DFT results

HSE06 gives FeRuPtAu5 (Pmm2) a V/N of 16.5 Å³ per atom. PBEsol predicts that AgY$_2$Mg (P4/mmm) has a V/N of 24.5 Å³ per atom. PBEsol predicts that In$_2$Pd$_5$Sc (I4/mmm) has a V/N of 16.2 Å³ per atom. r2SCAN predicts that Al$_4$NiCoRu$_2$ (P4/mmm) (P4/mmm chemical order, 100% hetero-pairs) has a V/N of 12.4 Å³ per atom. rVV10 gives C6H6In2F2O4 (P-1) a V/N of 10.9 Å³ per atom. MACE-MPA-0 (machine-learned potential) predicts that Zn$_4$Pd$_5$Ta (P4/mmm) has a V/N of 14.9 Å³ per atom. PBEsol+D3(BJ)+SOC predicts that IrB (Cmcm) ((010) biaxial strain, ε = +3%) has a V/N of 11.1 Å³ per atom. PBEsol predicts that Ba2Fe2OSe2H2 (I4/mmm) has a V/N of 18.0 Å³ per atom. PBEsol gives Al$_4$InMn$_5$ (P4/mmm) a V/N of 13.4 Å³ per atom. PET-OMAD-S (machine-learned potential) predicts that CdMgTe$_2$ (Amm2) (+3% [010] uniaxial strain) has a V/N of 34.3 Å³ per atom. r2SCAN gives Ta5Nb4 (I4/mmm) (-3% uniaxial strain along [001]) a V/N of 17.9 Å³ per atom. PET-MAD-S 1.6 (machine-learned potential) gives AuVO3 (R-3) a V/N of 12.2 Å³ per atom.